Simulation summary

| Formula | Space group | System | Method | Remark | Result |
|---|---|---|---|---|---|
| Ga₄PAsSb₂ | P1 | Cm order with 46% unlike pairs | DFT-PBE | - | computed electronic band gap 0.00 eV |
| SrZnOsO₄ | I4mm | - | DFT-PBEsol | - | DOS within ~0.2 eV of E_F 0.426 states/eV per atom |
| In2GaAlO6 | P-6m2 | +0.8% uniaxial strain along [0001] | DFT (LDA) | - | m_e* 0.22 m_e |
| Sn₆C₅Ge | Cm | - | DFT-PBE | - | mean radius of the first coordination shell around the tin site 2.238 angstrom |
| CuCdInO₃ | P3m1 | - | LDA (VWN) | - | DOS within ~0.2 eV of E_F 0.364 states/eV per atom |
| Pb₂SSe | Pmm2 | +1% uniaxial strain along [010], other dimensions held | DFT-PBE | - | E(ε) − E(0) 0.939 meV atom⁻¹; tension-positive uniaxial stress 1.075 GPa |
| SnFCl | P4/nmm | - | DFT-PBEsol | - | lowest zone-center optical phonon frequency (negative if imaginary) -55.32 cm-1 |
| In₂GaAlN₄ | P3m1 | P3m1 order with 30% unlike pairs | MACE-MPA-0+D3(BJ) (machine-learned potential) | - | E_rel (reference: P3m1 ordering, 40% unlike pairs) 7.047 meV atom⁻¹ |
| ScGe2SbTe5 | P3m1 | -3% biaxial strain in the (0001) plane | rev-vdW-DF2 | - | computed minimum direct band gap 0.403 eV |
| La₂ScGaO₆ | P4/mmm | - | DFT-PBEsol | doubtful | directional harmonic mean hole mass ⟨1/m_h*⟩⁻¹ 0.773 m_e |
| nickel dibromide (NiBr₂) | - | freestanding sheet | DFT (LDA) | - | magnetic moment per atom 0.67 μ_B/atom |
| InGaSbAs | Pmm2 | - | DFT-r2SCAN | - | computed electronic band gap 0.00 eV |
| BaPbZr2O6 | Amm2 | at 12 GPa | PET-OMAD-S (machine-learned potential) | - | volume per atom 13.5 Å^3/atom |
| Co₄GeSi₃ | R3 | -3% biaxial strain in the (10-10) plane, other dimensions held | GFN1-xTB (tight binding) | - | E(ε) − E(0) 31.36 meV atom⁻¹; mean in-plane stress σ_∥ (positive = tensile) -15.74 GPa |
| Li2InGa | P63/mmc | at 2 GPa | DFT-PBE | - | DOS within ~0.2 eV of E_F 0.097 states/eV per atom |
| zinc-blende cuprous chloride | - | -0.75% biaxial strain in the (110) plane | DFT-PBE | - | E(ε) − E(0) 0.495 meV atom⁻¹; mean in-plane stress σ_∥ (positive = tensile) -0.433 GPa |